Computed values

r²SCAN+rVV10 run on HoYNBr3 [C2/m] (remark: 4f levels left out) finished: computed Eg (direct) = 2.56 eV